infinite-layer CaCuO2, uniaxial strain ∥ [100]: +1% by PBEsol → lowest optical-branch frequency at the BZ center (negative for an imaginary mode) 111.1 cm-1
InGaSb2 (R3m) by r2SCAN → lowest optical-branch frequency at the BZ center (negative for an imaginary mode) 30.75 cm-1
CuInTe2 (I-42d), +5.4% shear strain between [110] and [001] by r2SCAN → lowest optical-branch frequency at the BZ center (negative for an imaginary mode) 51.04 cm-1
Na2InAsI6 (R3, no. 146) by PBEsol → lowest optical-branch frequency at the BZ center (negative for an imaginary mode) 31.44 cm-1